PBEsol predicts that a hafnium-on-tantalum substitution (Hf_Ta) in TaCo₇ (Fm3̄m) (substituted fraction x = 1/4) has a substitution energy E_sub of 0.17 eV. MACE-MPA-0 (machine-learned potential) predicts that a lanthanum-on-magnesium substitution (La_Mg) in MgCd₃Zn₂O₆ (R3) (substituted fraction x = 1/4) has a substitution energy E_sub of -2.12 eV. LDA gives Rh substituting for Pt in PtSSe (R-3m) (1 in 8) (remark: doubtful: it includes the strain energy of another functional's geometry) a substitution energy E_sub of -0.28 eV. r2SCAN-L predicts that P substituting for S (site 3 of 4) in W2MoVS8 (Imm2) (1 in 16) (remark: doubtful: it includes the strain energy of another functional's geometry) has a substitution energy E_sub of 1.87 eV. PET-OMat-S (machine-learned potential) predicts that a bismuth-on-antimony substitution (Bi_Sb) in B2 uranium monoantimonide (substituted fraction x = 1/16) has a substitution energy E_sub of 0.70 eV. PBEsol predicts that a lithium-on-magnesium substitution (Li_Mg) (4-fold site) in Mg₅ZnGa₂ (P6₃/mmc) (substituted fraction x = 1/30) (remark: doubtful) has a substitution energy E_sub of -0.18 eV. OFR2 predicts that an arsenic-on-germanium substitution (As_Ge) (next to 1 Ge and 3 Sn) in Sn₅Ge₇ (P3) (substituted fraction x = 1/21) (remark: doubtful: it includes the strain energy of another functional's geometry) has a substitution energy E_sub of 0.10 eV. HSE06+D3(BJ) predicts that an indium-on-hafnium substitution (In_Hf) in Hf₂ZrTiSe₈ (C2/m) (substituted fraction x = 1/8) (remark: doubtful: it includes the strain energy of another functional's geometry) has a substitution energy E_sub of 3.89 eV. HSE06 gives Pt substituting for Ga in Ti2GaC MAX phase (P63/mmc) (1 in 8) a substitution energy E_sub of 0.16 eV. PBEsol gives a zirconium-on-titanium substitution (Zr_Ti) in Ti₂RuAu (P4/mmm) (substituted fraction x = 1/16) a substitution energy E_sub of 0.09 eV. r²SCAN gives an aluminum-on-silicon substitution (Al_Si) (site 2 of 3) in La₂VPt₃Si₄ (P4̄m2) (substituted fraction x = 1/16) a substitution energy E_sub of -0.27 eV. PET-OMat-S (machine-learned potential) gives Si substituting for Ga in InGaAs2 (R-3m) (1 in 7) a substitution energy E_sub of 0.24 eV. r2SCAN+rVV10 gives a titanium-on-zirconium substitution (Ti_Zr) in Tl₂ZrS₃ (P2₁/m) (substituted fraction x = 1/4) a substitution energy E_sub of 1.13 eV. r²SCAN predicts that a bismuth-on-zirconium substitution (Bi_Zr) in Co₂ZrSi₂ (I4/mmm) (substituted fraction x = 1/5) has a substitution energy E_sub of 5.07 eV. PET-OMAD-S (machine-learned potential) predicts that a rhodium-on-tantalum substitution (Rh_Ta) in B1 tantalum(IV) carbide (substituted fraction x = 1/16) has a substitution energy E_sub of 3.84 eV. PET-OMat-S (machine-learned potential) predicts that an iron-on-palladium substitution (Fe_Pd) in SrZrPdTe₃ (P2₁/m) (substituted fraction x = 1/4) has a substitution energy E_sub of 1.36 eV. r²SCAN gives Br substituting for S (site 3 of 7) in TaMo3S7Se (P3m1) (1 in 28) (remark: doubtful: it includes the strain energy of another functional's geometry) a substitution energy E_sub of -0.16 eV. MACE-MPA-0 (machine-learned potential) predicts that a bromine-on-sulfur substitution (Br_S) (next to 3 Nb) in NbPtS₄ (P3̄m1) (substituted fraction x = 1/16) (remark: doubtful: it includes the strain energy of another functional's geometry) has a substitution energy E_sub of -0.59 eV. HSE06 predicts that a silicon-on-germanium substitution (Si_Ge) in Pd₃PtGe₂ (C2/c) (substituted fraction x = 1/8) (remark: doubtful: it includes the strain energy of another functional's geometry) has a substitution energy E_sub of -0.47 eV. LDA predicts that Sr substituting for Cs in Cs2Ge3Te5 (C2/m) (1 in 6) has a substitution energy E_sub of -0.87 eV. r2SCAN+rVV10+SOC predicts that an antimony-on-tellurium substitution (Sb_Te) (9-fold site) in WSnS₂Te₂ (Cm) (substituted fraction x = 1/12) (remark: doubtful: it includes the strain energy of another functional's geometry) has a substitution energy E_sub of 0.31 eV. SevenNet-0 (machine-learned potential) predicts that an indium-on-gallium substitution (In_Ga) (site 3 of 4) in Ga₄Al₃P₂As₅ (R3m) (substituted fraction x = 1/12) has a substitution energy E_sub of 0.40 eV. PBEsol gives Cd substituting for Cu in Cu2InFeSe4 (I-42m) (1 in 8) a substitution energy E_sub of -0.47 eV. PET-OMat-S (machine-learned potential) gives Au substituting for Cu in Sr3Ni4Cu4 (I-42m) (1 in 12) a substitution energy E_sub of -0.99 eV. r²SCAN predicts that a manganese-on-iron substitution (Mn_Fe) (site 2 of 3) in Fe₃Pt₄Ni (Pmma) (substituted fraction x = 1/12) (remark: doubtful: the cells may differ in a second way, such as a distortion that only some of them made, so their differences needn't come from the stated change) has a substitution energy E_sub of -0.53 eV. HSE06 gives a gold-on-cadmium substitution (Au_Cd) (site 2 of 2) in Mg₃Cd₂HgS₆ (Cm) (substituted fraction x = 1/6) (remark: doubtful: it includes the strain energy of another functional's geometry) a substitution energy E_sub of 2.85 eV. rev-vdW-DF2 gives a chlorine-on-oxygen substitution (Cl_O) in SrRu₂O₆ (P3̄1m) (substituted fraction x = 1/18) (remark: doubtful: it includes the strain energy of another functional's geometry) a substitution energy E_sub of 1.34 eV. SevenNet-l3i5 (machine-learned potential) predicts that an indium-on-silicon substitution (In_Si) in CrB-type yttrium monosilicide (substituted fraction x = 1/16) has a substitution energy E_sub of 1.17 eV. PBEsol predicts that a nitrogen-on-oxygen substitution (N_O) (site 4 of 4) in RbSO₄F (P1̄) (substituted fraction x = 1/16) has a substitution energy E_sub of 2.10 eV. HSE06 gives a tantalum-on-tin substitution (Ta_Sn) in zinc tin antimonide (ZnSnSb₂) (I4̄2d) (substituted fraction x = 1/8) (remark: doubtful: it includes the strain energy of another functional's geometry) a substitution energy E_sub of 2.25 eV. r²SCAN gives Sb substituting for P (site 3 of 4) in In2PAs (P3m1) (1 in 12) a substitution energy E_sub of 0.44 eV. r²SCAN predicts that a cadmium-on-mercury substitution (Cd_Hg) (site 5 of 5) in Hg₅SeTe₄ (Cm) (substituted fraction x = 1/15) has a substitution energy E_sub of -0.71 eV.